DFT results

With r²SCAN, we obtain for Al substituting for Mg in MgYZn in P31m (1 in 9) an electronic DOS in a window of about ±0.4 eV centered on the Fermi energy of 0.617 states/eV per atom.

Calculations on the (100) surface of BaMg2Ge2 in I4/mmm (6.9 Å film) with LDA yield an electronic DOS in a window of about ±0.2 eV centered on the Fermi energy of 0.467 states/eV per atom.

With HSE06, we obtain for MgCu₂SiSe₃Te in Cm, #8 a calculated direct band gap of 1.805 eV.

With BLYP, we obtain for a (100)-oriented Rh₅Pt₂ surface in I4/mmm, #139 (thickness t = 5.4 Å) (remark: doubtful: the cells may differ in a second way, such as a distortion that only some of them made, so their differences needn't come from the stated change) an electronic DOS in a window of about ±0.2 eV centered on the Fermi energy of 1.977 states/eV per atom.

Calculations on a (100)-oriented BaSn₂Te₃ surface in C2/c, #15 (thickness t = 14.0 Å) with HSE06 yield a VBM depth below vacuum of 5.64 eV.

Calculations on a neutral vacancy on the scandium sublattice (V_Sc) (6-fold site) in Sc₃Al₃N₂O₆ in C2/m, #12 (cell size N_atoms = 28) with AM05 (remark: doubtful: the moment doesn't fit the electron count, so bands are partly filled on this k-mesh) yield a calculated largest E_g near the Fermi energy of 2.361 eV and a calculated energy gap between occupied and unoccupied states of 0.000 eV.

With HSE12, we obtain for a (001)-oriented film of CaPtH₄ (thickness ≈ 10 Å, indices referred to the ordered cell, Cl substituted for the outermost H) (remark: doubtful: this k-mesh is coarse for a metal) a work function Φ of 4.39 eV.

Calculations on the (101) surface of Sc3RhNi2 in P4/mmm (9.0 Å film) with r²SCAN (remark: doubtful) yield an electronic DOS in a window of about ±0.2 eV centered on the Fermi energy of 0.618 states/eV per atom.